Simulation summary

When tetragonal Ba₃HfO₉Sn₂ (P4/mmm) is calculated with DFT (PBE), the formation energy from the elements is -2.56 eV/atom.
We ran DFT (PBEsol) on rhombohedral AlInN₄Y₂ (R3m) and found that its formation energy from the elements is -1.11 eV/atom.
When trigonal NiPtS₂ (P-3m1) is calculated with LAK (remark: doubtful: it includes the strain energy of another functional's geometry), the formation energy from the elements is -0.09 eV/atom.
When monoclinic C₈Si₇Zr (Pm) is calculated with r2SCAN meta-GGA, the formation energy from the elements is -0.23 eV/atom.
When rhombohedral ClNi₃PY₂ (R3m) is calculated with DFT (PBE), the formation energy from the elements is -0.63 eV/atom.
When rhombohedral O₆Sc₂SrTi (R32) is calculated with AM05 (remark: doubtful: it includes the strain energy of another functional's geometry), the formation energy from the elements is -3.20 eV/atom.
When hexagonal AgAuSn₂ (P-6m2) is calculated with DFT-LDA (remark: doubtful: it includes the strain energy of another functional's geometry), the formation energy from the elements is -0.08 eV/atom.
When hexagonal C₂RuTa (P-6) is calculated with WC, the formation energy from the elements is 0.37 eV/atom.
We ran MACE-MPA-0 (machine-learned potential) on LuYAg6 (R-3m) and found that its formation energy from the elements is -0.23 eV/atom.
We ran DFT (PBEsol) on Hg3Zn3SSe5 (P3m1) and found that its formation energy from the elements is -0.40 eV/atom.
We ran PET-MAD-S 1.6 (machine-learned potential) on trigonal Al₂GaInSe₆ (P-3m1) and found that its formation energy from the elements is -0.66 eV/atom.
We ran PW91 on Mg2CdZn2O5 (R3m) and found that its formation energy from the elements is -1.86 eV/atom.